Computed values

r2SCAN+rVV10 run on Cu3MoCl9 in Cc finished: magnetic moment per atom = 0.0 Bohr magnetons per atom
r2SCAN+U run on Ce3Pu2O9 in I-4m2 finished: magnetic moment per atom = 0.7 Bohr magnetons per atom